Formula	Case	Theory	Remark	Segregation energy from a substitutional site in bulk Mo (negative if bound) [eV]
argon solute at the Σ9 (221)[1$\bar{1}$0] coincidence-site-lattice symmetric tilt boundary in bcc molybdenum	Mo substitutional site, 2.0 Å off the boundary plane, 1 solute/0.89 nm²	DFT-r2SCAN	this method missed its lab check	-1.56